{"compound": "TiSi", "space_group": "Pnma", "system": "randomly placed Si vacancies, 6.2 per 100 lattice sites, or 12% of the Si sites, atoms at rest, averaged over directions", "method": "r²SCAN + Kubo-Greenwood on PBEsol geometries", "remark": "not checked against measurements; may be somewhat high, as the method gives the perfect crystal a resistivity too; the host has few or slow carriers, so it may be off severalfold", "ρ_0 [μΩ·cm]": 160, "concentration-normalised residual resistivity of the defects [μΩ cm per % of sites]": 26}
{"compound": "cubic tantalum carbide", "space_group": "Fm-3m, No. 225", "system": "Ti randomly substituted for Ta, mean over directions with stationary atoms, defect-to-lattice-site ratio 2.9:100, or 6% of the tantalum positions", "method": "PBEsol + Kubo-Greenwood", "remark": "not checked against measurements; the extrapolation to zero broadening is over 20% unsure", "ρ_0 [μΩ·cm]": 0.86, "concentration-normalised residual resistivity of the defects [μΩ cm per % of sites]": 0.30}
{"compound": "Al6Re", "space_group": "Cmcm", "system": "randomly placed Re vacancies, 6.1 per 100 lattice sites, or 43% of the Re sites, atoms at rest, averaged over directions", "method": "LDA + Kubo-Greenwood on PBEsol geometries", "remark": "not checked against measurements; the perfect host distorts too", "ρ_0 [μΩ·cm]": 82.4, "concentration-normalised residual resistivity of the defects [μΩ cm per % of sites]": 13}
{"compound": "HfN", "space_group": "Fm-3m", "system": "randomly placed Ta atoms on Hf sites, 2.9 per 100 lattice sites, or 6% of the Hf sites, atoms at rest, averaged over directions", "method": "PBEsol + Kubo-Greenwood", "remark": "not checked against measurements; the extrapolation to zero broadening is over 20% unsure", "ρ_0 [μΩ·cm]": 6.6, "concentration-normalised residual resistivity of the defects [μΩ cm per % of sites]": 2.3}
{"compound": "cubic iridium", "space_group": "Fm-3m, No. 225", "system": "Cu randomly substituted for Ir, N_defects/N_sites = 2.9/100, static ions, directional average", "method": "PBEsol + Kubo-Greenwood", "remark": "not checked against measurements", "ρ_0 [μΩ·cm]": 10.2, "concentration-normalised residual resistivity of the defects [μΩ cm per % of sites]": 3.5}
{"compound": "orthorhombic titanium disilicide", "space_group": "Fddd, No. 70", "system": "C randomly substituted for Si, mean over directions with stationary atoms, defect-to-lattice-site ratio 2.9:100, or 4% of the silicon positions", "method": "LDA + Kubo-Greenwood on PBEsol geometries", "remark": "not checked against measurements", "ρ_0 [μΩ·cm]": 29.5, "concentration-normalised residual resistivity of the defects [μΩ cm per % of sites]": 10}
{"compound": "CuAl2", "space_group": "I4/mcm", "system": "randomly placed interstitial H atoms, 6.2 per 100 lattice sites, atoms at rest, averaged over directions", "method": "PBEsol + Kubo-Greenwood", "remark": "not checked against measurements", "ρ_0 [μΩ·cm]": 11.2, "concentration-normalised residual resistivity of the defects [μΩ cm per % of sites]": 1.8}
{"compound": "cubic IrAl", "space_group": "Pm-3m, No. 221", "system": "Cl randomly substituted for Ir, mean over directions with stationary atoms, defect-to-lattice-site ratio 2.8:100, or 6% of the iridium positions", "method": "PBEsol + Kubo-Greenwood", "remark": "not checked against measurements; spin-orbit coupling, which is left out, would probably raise it; many defects may have changed form on relaxing", "ρ_0 [μΩ·cm]": 83.5, "concentration-normalised residual resistivity of the defects [μΩ cm per % of sites]": 30}
{"compound": "cubic PtAl", "space_group": "P2_13, No. 198", "system": "Pt lattice sites left vacant at random, mean over directions with stationary atoms, defect-to-lattice-site ratio 6.2:100, or 12% of the platinum positions", "method": "PBEsol + Kubo-Greenwood", "remark": "not checked against measurements; the host has few or slow carriers, so it may be off severalfold; spin-orbit coupling, which is left out, would probably raise it", "ρ_0 [μΩ·cm]": 122, "concentration-normalised residual resistivity of the defects [μΩ cm per % of sites]": 20}
{"compound": "hexagonal palladium silicide", "space_group": "P-62m, No. 189", "system": "Si lattice sites left vacant at random, mean over directions with stationary atoms, defect-to-lattice-site ratio 5.8:100, or 17% of the silicon positions", "method": "r²SCAN + Kubo-Greenwood on PBEsol geometries", "remark": "not checked against measurements; part may come from the host's own distortion; many defects may have changed form on relaxing; a cell changed shape, which a film might not allow", "ρ_0 [μΩ·cm]": 72.7, "concentration-normalised residual resistivity of the defects [μΩ cm per % of sites]": 12}
{"compound": "cubic ruthenium monosilicide", "space_group": "Pm-3m, No. 221", "system": "O atoms dispersed at random in the lattice interstices, N_defects/N_sites = 6.1/100, static ions, directional average", "method": "PBEsol + Kubo-Greenwood", "remark": "not checked against measurements", "ρ_0 [μΩ·cm]": 154, "concentration-normalised residual resistivity of the defects [μΩ cm per % of sites]": 25}
{"compound": "amorphous Pt2Al3", "system": "melt-quenched, atoms at rest", "method": "PBEsol + Kubo-Greenwood", "remark": "the same calculation in r2SCAN missed its lab check on glasses; a learned potential made the glass", "zero-temperature resistivity [μΩ·cm]": 150}
{"compound": "RuAl", "space_group": "Pm-3m", "system": "randomly placed Mo atoms on Al sites, 11.8 per 100 lattice sites, or 24% of the Al sites, atoms at rest, averaged over directions", "method": "r²SCAN + Kubo-Greenwood on PBEsol geometries", "remark": "not checked against measurements", "ρ_0 [μΩ·cm]": 152, "concentration-normalised residual resistivity of the defects [μΩ cm per % of sites]": 13}
{"compound": "amorphous Mo80O20", "system": "melt-quenched, atoms at rest", "method": "PBEsol + Kubo-Greenwood", "remark": "the same calculation in r2SCAN missed its lab check on glasses; a learned potential made the glass", "zero-temperature resistivity [μΩ·cm]": 135}
{"compound": "Al3Li", "space_group": "Pm-3m", "system": "antisite disorder, long-range order parameter 0.74, where 1 is ordered and 0 random, atoms at rest, averaged over directions", "method": "r²SCAN + Kubo-Greenwood on PBEsol geometries", "remark": "not checked against measurements", "ρ_0 [μΩ·cm]": 19.1}
{"compound": "NiSi", "space_group": "Pnma", "system": "randomly placed P atoms on Si sites, 6.2 per 100 lattice sites, or 12% of the Si sites, atoms at rest, averaged over directions", "method": "r²SCAN + Kubo-Greenwood on PBEsol geometries", "remark": "not checked against measurements", "ρ_0 [μΩ·cm]": 13.3, "concentration-normalised residual resistivity of the defects [μΩ cm per % of sites]": 2.1}